Computed values

At the r2SCAN ΔSCF on r2SCAN+rVV10 geometries level, a surface Si atom (bonded to 4 O, and to F of the adsorbate; 1.5 Å below the adsorbate-free surface's top heavy atom) beside intact adsorbed HfF4 on dried a-SiO2 with strained, exposed Si atoms and 1.4 free OH groups per nm² (areal coverage of 0.69 per square nanometer) (remark: its lab check passed, but had no case like this; one small patch, and a learned potential made the glass; the surface is metastable, as it has a lower form; partly dissociated, with a bond stretched by over 18%; at best metastable, as a reacted form is lower) shows a Si 2p3/2 binding energy (referenced to the vacuum level of the adsorbate-free surface, calibrated to one measured line) of 110.02 eV, a XPS chemical shift of Si 2p3/2 from the substrate component of 1.21 eV, a ΔBE_initial(Si 2p3/2) vs. substrate peak of 1.30 eV and a final-state term of ΔE_B(Si 2p3/2) relative to the substrate peak of -0.09 eV.
At the r2SCAN ΔSCF on r2SCAN+rVV10 geometries level, a surface Si atom (bonded to H and 2 Si, and to Si of the adsorbate; 0.6 Å above the adsorbate-free surface's top heavy atom) beside reacted SiCl2 (inserted into a surface Si-Si bond) on H-terminated Si(100)-(2×1) (one H per dimer atom) (areal coverage of 0.85 per square nanometer) (remark: its lab check passed, but had no case like this; other products may be lower) shows a Si 2p3/2 binding energy (referenced to the vacuum level of the adsorbate-free surface, calibrated to one measured line) of 104.02 eV, a XPS chemical shift of Si 2p3/2 from the substrate component of 0.17 eV, a ΔBE_initial(Si 2p3/2) vs. substrate peak of -0.15 eV and a final-state term of ΔE_B(Si 2p3/2) relative to the substrate peak of 0.32 eV.
According to PBEsol ΔSCF on r2SCAN+rVV10 geometries, a Si atom (in Cl5Si2; bonded to 3 Cl and Si) of the adsorbed product of the step O-H* + Si2Cl6 → O-Si(SiCl3)Cl2* + HCl (SiCl3 = trichlorosilyl) on InGaZnO4 (amorphous, 6.9 surface OH per nm²) (areal coverage of 0.86 per square nanometer) (remark: its lab check passed, but had no case like this; one small patch, and a learned potential made the glass; the surface is metastable, as it has a lower form; the product may have lower forms) has a Si 2p3/2 binding energy (referenced to the vacuum level of the adsorbate-free surface, calibrated to one measured line) of 107.70 eV.
According to r2SCAN ΔSCF on r2SCAN+rVV10 geometries, a Si atom (in Cl3Si; bonded to 3 Cl, and to Ti of the surface) of reacted SiCl4 (split into Cl3Si (on Ti) and Cl (on Ti)) on clean (100) surface of TiN (areal coverage of 0.86 per square nanometer) (remark: its lab check passed, but had no case like this; other products may be lower) has a Si 2p3/2 core-level binding energy (CLBE, Fermi-level reference, aligned to one measured peak) of 101.94 eV.
At the PBEsol ΔSCF on r2SCAN+rVV10 geometries level, a surface Si atom (bonded to 3 N, and to O of the adsorbate; 1.9 Å below the adsorbate-free surface's top heavy atom) beside adsorbed atomic O on a-Si3N4 surface at coverages of 4.3 nm⁻² for NH2 and 4.3 nm⁻² for NH (areal coverage of 0.86 per square nanometer) (remark: its lab check passed, but had no case like this; one small patch, and a learned potential made the glass; the surface is metastable, as it has a lower form; a bond of the surface opens) shows a Si 2p3/2 binding energy (referenced to the vacuum level of the adsorbate-free surface, calibrated to one measured line) of 105.33 eV and a XPS chemical shift of Si 2p3/2 from the substrate component of 0.22 eV.
At the PBEsol ΔSCF on r2SCAN+rVV10 geometries level, a Si atom (in SiH; bonded to H, and to 3 Ru of the surface) of reacted SiH4 (split into SiH (on Ru) and 3 × H (on Ru)) on clean Ru(0001) surface (areal coverage of 0.99 per square nanometer) (remark: its lab check passed, but had no case like this; other products may be lower) shows a Si 2p3/2 core-level binding energy (CLBE, Fermi-level reference, aligned to one measured peak) of 99.32 eV.
At the r2SCAN ΔSCF on r2SCAN+rVV10 geometries level, a surface Si atom (bonded to 3 Co and 3 Si, and to C of the adsorbate; level with the adsorbate-free surface's top heavy atom; one of 2 alike) beside reacted AlEt3 (split into C2H5Al (on Co and Si) and 2 × C2H5 (on Si)) on bare CoSi2(111), ending in a Si-Co-Si trilayer (coverage 0.91 per nm²) (remark: its lab check passed, but had no case like this; other products may be lower) shows a Si 2p3/2 core-level binding energy (CLBE, Fermi-level reference, aligned to one measured peak) of 99.04 eV, a XPS chemical shift of Si 2p3/2 from the substrate component of -0.35 eV, a ΔBE_initial(Si 2p3/2) vs. substrate peak of -0.35 eV and a final-state term of ΔE_B(Si 2p3/2) relative to the substrate peak of 0.00 eV.
According to PBEsol ΔSCF on r2SCAN+rVV10 geometries, a surface Si atom (bonded to 4 Ti and 3 Si, and to Ga of the adsorbate; level with the adsorbate-free surface's top heavy atom) beside reacted GaMe3 (split into C2H6Ga (on Si and Ti) and CH3 (on Si and Ti)) on clean (001) face of TiSi2 in the C54 structure (areal coverage of 0.64 per square nanometer) (remark: its lab check passed, but had no case like this; the thin slab distorts; the surface is metastable, as it has a lower form; other products may be lower) has a Si 2p3/2 core-level binding energy (CLBE, Fermi-level reference, aligned to one measured peak) of 99.20 eV and a XPS chemical shift of Si 2p3/2 from the substrate component of 0.04 eV.
According to r2SCAN ΔSCF on r2SCAN+rVV10 geometries, a Si atom (in SiH; bonded to H, and to 2 Ru of the surface) of reacted SiH2 (split into SiH (on Ru) and H (on Ru)) on clean (110) surface of RuAl (areal coverage of 1.00 per square nanometer) (remark: its lab check passed, but had no case like this; other products may be lower) has a Si 2p3/2 core-level binding energy (CLBE, Fermi-level reference, aligned to one measured peak) of 99.17 eV.
At the r2SCAN ΔSCF on r2SCAN+rVV10 geometries level, a Si atom (in SiH3; bonded to 3 H, and to O of the surface) of reacted SiH4 (split into SiH3 (on O) and H (on Zr)) on clean (-111) face of ZrO2 in the monoclinic phase (areal coverage of 0.75 per square nanometer) (remark: its lab check passed, but had no case like this; other products may be lower) shows a Si 2p3/2 binding energy (referenced to the vacuum level of the adsorbate-free surface, calibrated to one measured line) of 105.71 eV.
According to RPBE ΔSCF on r2SCAN+rVV10 geometries, a Si atom (in ClH2Si; bonded to 2 H and Cl, and to Ta of the surface) of reacted SiH2Cl2 (split into ClH2Si (on Ta) and Cl (on Ta)) on clean, distorted cubic TaN(100) surface (areal coverage of 0.65 per square nanometer) (remark: its lab check passed, but had no case like this; the thin slab distorts; the surface is metastable, as it has a lower form; the slab is probably too thin, so it may be 0.4 eV off; other products may be lower) has a Si 2p3/2 core-level binding energy (CLBE, Fermi-level reference, aligned to one measured peak) of 100.50 eV.
According to PBEsol ΔSCF on r2SCAN+rVV10 geometries, a Si atom (in ClSi; bonded to Cl, and to 3 Co of the surface) of reacted Si2Cl6 (split into Cl3Si2 (on Co) and 3 × Cl (on Co)) on clean Co(0001) surface (areal coverage of 1.19 per square nanometer) (remark: its lab check passed, but had no case like this; other products may be lower) has a Si 2p3/2 core-level binding energy (CLBE, Fermi-level reference, aligned to one measured peak) of 100.08 eV.
At the r2SCAN ΔSCF on r2SCAN+rVV10 geometries level, a Si atom (bonded to 3 H and Cl, and to Si of the surface) of intact adsorbed SiH3Cl on bare NiSi(010), in the setting Pnma, whose b is the shortest axis (coverage 0.89 per nm²) (remark: its lab check passed, but had no case like this; the thin slab distorts; the surface is metastable, as it has a lower form; partly dissociated, with a bond stretched by over 18%; at best metastable, as a reacted form is lower) shows a Si 2p3/2 core-level binding energy (CLBE, Fermi-level reference, aligned to one measured peak) of 100.16 eV, a XPS chemical shift of Si 2p3/2 from the substrate component of 0.59 eV, a ΔBE_initial(Si 2p3/2) vs. substrate peak of 0.34 eV and a final-state term of ΔE_B(Si 2p3/2) relative to the substrate peak of 0.25 eV.
At the HSE06 ΔSCF on r2SCAN+rVV10 geometries level, a Si atom (bonded to 3 N and C) of gaseous tris(dimethylamino)(methyl)silane (SiMe(NMe2)3) (isolated-molecule calculation) shows a Si 2p3/2 XPS binding energy on the vacuum scale with single-line experimental calibration of 106.08 eV and a Si 2p3/2 CLS relative to Si coordinated to 4 H in an isolated SiH4 molecule of -1.02 eV.
At the r2SCAN ΔSCF on r2SCAN+rVV10 geometries level, a Si atom (in C6H14NSi; bonded to N, and to 3 Ir of the surface) of reacted SiH3(NiPr2) (split into C6H14NSi (on Ir) and 3 × H (on Ir)) on clean Ir(111) surface (areal coverage of 0.98 per square nanometer) (remark: its lab check passed, but had no case like this; other products may be lower) shows a Si 2p3/2 core-level binding energy (CLBE, Fermi-level reference, aligned to one measured peak) of 99.72 eV.
At the HSE06 ΔSCF on r2SCAN+rVV10 geometries level, a Si atom (in C3H9Si; bonded to 3 C, and to O of the surface) of reacted SiMe3Cl (split into C3H9Si (on O) and Cl (on Hf)) on clean (001) face of HfO2 in the monoclinic phase (areal coverage of 0.95 per square nanometer) (remark: its lab check passed, but had no case like this; the surface is metastable, as it has a lower form; other products may be lower) shows a Si 2p3/2 binding energy (referenced to the vacuum level of the adsorbate-free surface, calibrated to one measured line) of 106.20 eV.
According to r2SCAN ΔSCF on r2SCAN+rVV10 geometries, a Si atom (in C4H12NSi; bonded to 2 C and N, and to O of the surface) of reacted SiMe2(NMe2)2 (split into C4H12NSi (on Al and O) and C2H6N (on Al)) on pristine α-Al2O3(0001) (areal coverage of 0.73 per square nanometer) (remark: its lab check passed, but had no case like this; other products may be lower) has a Si 2p3/2 binding energy (referenced to the vacuum level of the adsorbate-free surface, calibrated to one measured line) of 106.68 eV.
According to PBEsol ΔSCF on r2SCAN+rVV10 geometries, a Si atom (in C3H9Si; bonded to 3 C, and to O of the surface) of the adsorbed product of the step O-H* + SiMe3(NMe2) → O-SiMe3* + HNMe2 on hydroxylated MgO(111) surface with 13.1 bridging OH groups per nm² (areal coverage of 1.09 per square nanometer) (remark: its lab check passed, but had no case like this; the product may have lower forms) has a Si 2p3/2 binding energy (referenced to the vacuum level of the adsorbate-free surface, calibrated to one measured line) of 104.13 eV.
At the PBEsol ΔSCF on r2SCAN+rVV10 geometries level, a Si atom (in ClSi; bonded to Cl, and to 4 W of the surface) of reacted Si2Cl6 (split into ClSi (on W), Cl2Si (on W) and 3 × Cl (on W)) on clean W(110) surface (areal coverage of 0.88 per square nanometer) (remark: its lab check passed, but had no case like this; other products may be lower) shows a Si 2p3/2 core-level binding energy (CLBE, Fermi-level reference, aligned to one measured peak) of 99.69 eV.